Computed values

Li2Ni3F12 (space group R-3); r2SCAN; D_calc 4.13 g cm⁻³; energy relative to competing phases 28 meV per atom; cohesion energy 3.81 eV per atom